First-principles data

Formula, Symmetry, System, Theory, Remark, Result
Nb3Si2, "P4/mbm, tetragonal", "chromium atom occupying a niobium lattice site (6-fold site), sublattice concentration 1/18", PBEsol, -, DOS within ~0.4 eV of E_F 0.628 states/eV per atom; spin polarization near E_F 6.65 %; net spin magnetization integrated over the cell 2.338 μB; largest on-site spin moment 1.706 μB
BiSnAg2Te4, "P2/m, monoclinic", "tungsten atom occupying a bismuth lattice site, sublattice concentration 1/4", HSE06, "doubtful: a missing or small moment may come from starting with too little spin, or none", substitutional energy 2.11 eV
RuTi2(010) surface, "Cmcm, orthorhombic", 13.2-Å-thick slab, PBEsol, -, electron work function 4.49 eV
Nb5Ti(100) surface, "Cmmm, orthorhombic", 4.6-Å-thick slab, r2SCAN, -, theoretical band gap E_g 0.00 eV
Be2Si2As3P, "Pm, monoclinic", -, rSCAN, -, volume 18.4 Å³/atom
InZnNO(010) surface, "Pmc2_1, orthorhombic", 5.8-Å-thick slab, PBEsol, "doubtful: the cells may differ in a second way, such as a distortion that only some of them made, so their differences needn't come from the stated change", conduction band minimum below the vacuum level 4.69 eV
GaScN2, "C2/m, monoclinic", "neutral gallium vacancy defect, 32-atom supercell, referenced to the pure elements", rev-vdW-DF2, doubtful: it includes the strain energy of another functional's geometry, E_f 4.91 eV
WCl3Br, C2/m, -, HISS, doubtful, theoretical width of the largest electronic gap close to E_F 1.388 eV
SiSbTe2S, P1, -, PBEsol+D3(BJ), doubtful: it includes the strain energy of another functional's geometry, formation energy per atom -0.18 eV/atom
AuZr2C, "Cmcm, orthorhombic", -, HSE06, -, DOS within ~0.2 eV of E_F 0.434 states/eV per atom
Cu4PtRh(101) surface, "P4/mmm, tetragonal", 10.5-Å-thick slab, AM05, -, electron work function 4.55 eV
GaNb4Ge, "P4/mcc, tetragonal", -, vdW-DF2, doubtful: it includes the strain energy of another functional's geometry, formation energy per atom -0.10 eV/atom
Mn4AuC2As, P-6m2, "(11-20) surface, 7.4 Å film", r2SCAN+rVV10, -, magnetic moment per atom 1.48 μB/atom
rocksalt GaTe, -, "boron atom occupying a tellurium lattice site, x_B = 3.7%", r2SCAN, -, DOS within ~0.4 eV of E_F 0.372 states/eV per atom
Sc4SbBi3, "P2/c, monoclinic", "lead atom occupying a scandium lattice site (next to 5 Bi and 1 Sb), x_Pb = 6.25%", LDA, -, DOS within ~0.4 eV of E_F 0.245 states/eV per atom
Zn6Ti(0001) surface, "R-3m, rhombohedral", 13.8-Å-thick slab, BEEF-vdW, -, DOS within ~0.2 eV of E_F 0.506 states/eV per atom
ZnCaBa(110) surface, "P4/nmm, tetragonal", 10.9-Å-thick slab, HSE06, -, electron work function 2.54 eV
Ga4Ca(100) surface, "I4/mmm, tetragonal", 13.0-Å-thick slab, PBEsol, -, electron work function 3.92 eV
Ga4CoRh3(110) surface, "P4/mmm, tetragonal", 8.4-Å-thick slab, r2SCAN, -, DOS within ~0.2 eV of E_F 0.391 states/eV per atom; spin polarization near E_F -12.19 %; largest on-site spin moment 1.113 μB
SnGa2Y5, "Fmmm, orthorhombic", -, r2SCAN, -, cell length a 11.10 angstrom; b-axis length 11.10 angstrom; cell length c 13.85 angstrom
B2 FeCo, -, "germanium atom occupying a cobalt lattice site, sublattice concentration 1/16", PBEsol, -, cell length a 2.805 angstrom; average nearest-neighbor distance at the 8-coordinate dopant site 2.459 angstrom; relative change in mean atomic volume 0.357 %
Pb3Sr5O8, "Imm2, orthorhombic", -, rev-vdW-DF2, -, volume 17.5 Å³/atom
ZnHgTe2(110) surface, "I-42d, tetragonal", 6.7-Å-thick slab, HSE06, -, conduction band minimum below the vacuum level 3.61 eV
Al5Ni2CoRu2, "P4mm, tetragonal", -, PBEsol, -, C33 337.5 GPa; C44 123.4 GPa; VRH Poisson's ratio 0.258; longitudinal wave velocity of the polycrystalline aggregate 6.983 km/s; S-wave velocity of the polycrystalline material 3.987 km/s; Debye temperature from elastic constants 571.7 K
LaCaSe2, "I4_1/amd, tetragonal", "sulfur atom occupying a selenium lattice site, sublattice concentration 1/16", r2SCAN, -, cell length a 6.018 angstrom; cell length c 12.01 angstrom; average nearest-neighbor distance at the 6-coordinate dopant site 2.949 angstrom; relative change in mean atomic volume -0.662 %
La3Rh2CuIn3, P31m, "neutral La-on-In antisite, 27-atom cell, from the pure elements", HSE06, doubtful: it includes the strain energy of another functional's geometry, E_f 0.78 eV
Ga7Zr3(100) surface, "C2/m, monoclinic", 15.0-Å-thick slab, WC, -, electron work function 3.73 eV
CoRh(101) surface, "P4/mmm, tetragonal", 10.5-Å-thick slab, PBEsol+SOC, -, DOS within ~0.2 eV of E_F 1.638 states/eV per atom; largest on-site spin moment 1.909 μB; highest atom-resolved orbital moment m_L in absolute value 0.114 μB
SrMg2PtGe, I4mm, "neutral Sr vacancy, 25-atom cell, from the pure elements", HSE06, doubtful: it includes the strain energy of another functional's geometry, E_f 3.52 eV
Nb2CrFe2Ru, C2/m, -, PET-OMat-S (machine-learned potential), -, bulk modulus K 169 GPa
Zr2CoNiSb2, I-42d, "(110) surface, 8.5 Å film", LDA, -, DOS within ~0.2 eV of E_F 0.545 states/eV per atom
GaAl3In6P2As8, "C2, monoclinic", -, HSE06, -, excess enthalpy over a mechanical mixture of Imm2 In3Al2PAs4 and Imm2 In3Ga2PAs4 -1.021 meV atom⁻¹